First-principles data

HISS predicts that the point defect Se_{Ag} (5-fold site) in tetragonal Ag₆SiSO₈ [I4₁/amd] (1 out of 12) has a calculated highest occupied to lowest unoccupied eigenvalue gap of 1.613 eV, a net magnetic moment of the simulation cell (spin only) of 1 μ_B and a maximum atom-resolved spin moment of 0.286 μ_B.
GGA-PBEsol predicts that orthorhombic Sr₃Sn₅ [Cmcm] has a formation energy per atom of -0.64 eV per atom.
HSE predicts that the (11-20) surface of trigonal ScTlGeBr₆ [P312] (14.0-Å-thick slab) has an E_vac − E_VBM of 7.01 eV.
HSE predicts that the (1 0 1) surface of tetragonal NbRh [P4/mmm] (6.8-Å-thick slab) has a work function Φ of 4.54 eV.
GGA-PBEsol predicts that the point defect Al_{Co}[0] (site 4 of 4) in trigonal TiNbCo₈Al₂ [P3m1] (36-atom supercell, referenced to the pure elements) has a formation energy E_f of -0.44 eV.
PET-OMAD-S (machine-learned potential) predicts that the point defect V_{Sn}[0] in hexagonal La₅Sn₃Cl [P6₃/mcm] (36-atom supercell, referenced to the pure elements) has a formation energy E_f of 2.30 eV.
r2SCAN+D3(BJ) predicts that monoclinic ordered GaSe₀.₅S₀.₅ [Cm] has an a-axis length of 19.04 angstrom, a b lattice parameter of 3.668 angstrom and a c-axis length of 8.209 angstrom.
HSE predicts that the (1 1 0) surface of chalcopyrite CdSiSb₂ (4.5-Å-thick slab) has an E_vac − E_VBM of 5.34 eV.
HSE gives the point defect Ca_{Te} in trigonal Te [P3₁21] (5.56% Ca doping) a calculated highest occupied to lowest unoccupied eigenvalue gap of 0.038 eV.
OFR2 gives a neutral Au vacancy in Au3In [Pm-3m] (32-atom cell) a DOS within ~0.4 eV of E_F of 0.347 states/eV per atom.
LDA predicts that the (1 0 0) surface of monoclinic K₂CaBr₄ [C2/m] (18.3-Å-thick slab) has a surface energy γ of 0.19 J/m2.
LAK predicts that tetragonal AcZn₂PN₄ [I-42m] has a calculated widest DOS gap near the Fermi level E_F of 2.157 eV and a calculated highest occupied to lowest unoccupied eigenvalue gap of 2.157 eV.
rVV10 gives Ti substituting for Si in CuSiO3 [Pmma] (12.5% Ti) (remark: not the ground state) a net magnetic moment of the simulation cell (spin only) of 8 μ_B and a maximum atom-resolved spin moment of 0.663 μ_B.
SevenNet-0 (machine-learned potential) predicts that trigonal Sr₆Rh₂Ag [P-31m] has a cell volume per atom of 40.1 Å³/atom.
rev-vdW-DF2 gives WHg2TlF6 [Immm] (remark: doubtful: it includes the strain energy of another functional's geometry) a formation energy per atom of -1.93 eV per atom.
r2SCAN+rVV10 gives the (1 1 0) surface of tetragonal Ti₄FeNi [P4/mmm] (8.4-Å-thick slab) a work function Φ of 4.19 eV.
GGA-PBEsol predicts that the (1 0 0) surface of tetragonal CoPdP [P4/nmm] (3.6-Å-thick slab) has a surface energy γ of 1.88 J/m2.
HSE gives Heusler HfCo₂Ga a DOS within ~0.4 eV of E_F of 0.620 states/eV per atom, a spin polarisation of the electronic states near the Fermi level of -30.63 % and a maximum atom-resolved spin moment of 1.326 μ_B.
rMS-RPBEl gives the (100) surface of Sr5SSe4 [I4/mmm] (4.4 Å film) an E_vac − E_VBM of 4.48 eV.
PET-OMat-S (machine-learned potential) gives In2GaPAs2 [Pm] a speed of sound (longitudinal, polycrystalline) of 4.328 km/s, a transverse sound velocity v_t of the polycrystalline aggregate of 2.439 km/s and a Debye temperature (elastic) of 270.7 K.
EAM (force field) predicts that orthorhombic Fe₂Pd₆Au [Fmmm] has a minimum optical phonon frequency ω_min at the Γ point (imaginary modes negative) of 86.93 1/cm.
PET-MAD-S 1.6 (machine-learned potential) predicts that the point defect V_{Se}[0] (site 3 of 4) in monoclinic ordered Sn₀.₅Ge₀.₅Se₂ [Pc] (36-atom supercell, referenced to the pure elements) has a formation energy E_f of 1.26 eV.
SevenNet-0 (machine-learned potential) predicts that the point defect V_{Te}[0] in monoclinic Pb₄S₂SeTe [Pm] (32-atom supercell, referenced to the pure elements) (remark: doubtful: it includes the strain energy of another functional's geometry) has a formation energy E_f of 0.84 eV.
HSE gives the (11-20) surface of hexagonal La₂RhAs₂ [P6₃/mmc] (4.2-Å-thick slab) a work function Φ of 3.74 eV.